compound, symmetry, functional, result
MgMn2RuC, "P4/mmm, No. 123", r2SCAN meta-GGA, zz component of the C electric-field-gradient tensor in its principal axis system -0.59 ×10²¹ V/m²; EFG asymmetry (C) 0.00
Co2Ni, "C2/m, No. 12", r2SCAN meta-GGA, enthalpy of formation 0.01 eV atom⁻¹